Calculated properties

| Compound | Space group | Functional | Remark | Highest-frequency Γ mode without LO–TO splitting [cm-1] |
|---|---|---|---|---|
| cubic Li₆LuSe₈ | #225 | DFT-r2SCAN | without LO-TO splitting | 404 |